a-SiO2 with an OH site density of 4.1 sites/nm², reaction O-[C4H12NSi]* + AlMe3 → O-AlMe2* + [C4H12NSi]Me (AlMe3 = trimethylaluminium) at a full inhibitor layer of bis(dimethylamino)dimethylsilane (bound by SiMe2(NMe2)2 + H* → SiC4H12N* + C2H7N; 2.1 per nm²), less one molecule per cell,, 1.45 nm² surface unit cell by ωB97M-V//r2SCAN+rVV10 (remark: not checked against measurements; one patch of a glass that a learned potential made; the reference layer relaxed to a lower form; the slab has a lower form) → apparent activation energy relative to the separated reactants 0.89 eV, reaction barrier from the adsorbed state 2.06 eV, ΔE_rxn (separated reactants → adsorbed products) -0.83 eV, net reaction energy with reactants and products at infinite separation 0.15 eV
180° DW on (100) in o-Hf0.5Zr0.5O2 (Pca21), with the tetragonal pattern kept and the polar layers in register, cations ordered in planes that alternate along c, at -1% biaxial strain across the polar axis by r2SCAN+rVV10 → ⟨d(Hf)⟩ in the domain interior 2.135 Å, ⟨d(Zr)⟩ in the domain interior 2.150 Å, average hafnium bond length at the domain wall 2.131 Å, average zirconium bond length at the domain wall 2.144 Å, ⟨d(Hf)⟩, saddle point of wall motion 2.159 Å, ⟨d(Zr)⟩, saddle point of wall motion 2.133 Å
gas-phase reaction P(NEt2)3 → P(NEt2)2 + NEt2 by a collision-limit estimate on PBE0-D3(BJ) (remark: not checked against measurements) → log10 of the upper limit to the high-pressure-limit rate constant (s⁻¹) at 200 °C -7.3, log10 of the upper limit to the high-pressure-limit rate constant (s⁻¹) at 300 °C -2.3, log10 of the upper limit to the high-pressure-limit rate constant (s⁻¹) at 400 °C 1.2
the gas-phase ligand exchange MoO2Cl2 + SiH(CH3)3 → MoH(O)2Cl + SiCl(CH3)3 by CCSD(T)//ωB97X-D3(BJ) (remark: not checked against measurements) → ΔrH(298 K) 16.0 kJ mol⁻¹